Computed values

Calculations on Os replacing Ti in antiferrodistortive TiSrO₃ (charge +2, spin 1, about C1 symmetry, nucleus: Os with 6 O at 1.87 to 1.96 Å, part of the defect and with the most spin) with hybrid DFT (HSE06) (remark: transition-metal guests' couplings missed their lab check; much of the isotropic part may be the PAW potential's error; the PAW potential made test molecules' isotropic parts too large; some of the distortion may be the host's own; the orbital term is left out, and may be large; the isotropic part lacks core polarization; in a test radical the isotropic part was over 25% off the all-electron value) yield a principal ¹⁸⁹Os hyperfine coupling constant (smallest in magnitude) of -247 MHz, a ¹⁸⁹Os A-tensor principal component (middle by magnitude) of -361 MHz and a ¹⁸⁹Os A-tensor principal component (largest in magnitude) of -361 MHz.